bilayer of WSSe (Se-W-S from the bottom) on WSSe (S-W-Se from the bottom) midway between AbA BcB and AbA CaC stacking, under a vertical pressure of 2 GPa, sites lettered from the bottom, anions in capitals by r²SCAN+rVV10 (remark: not checked against measurements) => energy (enthalpy) relative to AbA BcB stacking 23.42 meV per unit cell, interlayer spacing between the facing atomic planes 3.202 Å
AbA AbA-stacked MoSSe bilayer with the lower layer ordered S-Mo-Se and the upper layer Se-Mo-S, from the bottom, under a vertical pressure of 8 GPa, sites lettered from the bottom, anions in capitals by optB86b-vdW (remark: not checked against measurements; sensitive to the choice of valence shells) => energy (enthalpy) relative to AbA BcB stacking 319.26 meV per unit cell, interlayer spacing between the facing atomic planes 3.262 Å